crystal; system; functional; remark; adsorption energy before reaction (negative if bound) [eV]; reaction energy (from the separated reactants to the separated products) [eV]; reaction energy (from the separated reactants to the adsorbed products, before desorption) [eV]; desorption energy of the gaseous product [eV]
H-covered Si(001)-2×1, strained by +3.0% in its plane; "reaction PH3(g) + H* → PH2* + H2(g) (exchange with a surface group; the two bonds swap partners) at a surface Si atom, 2.51 nm² cell"; r²SCAN+rVV10; not checked against measurements; -0.24; -0.27; -0.29; 0.02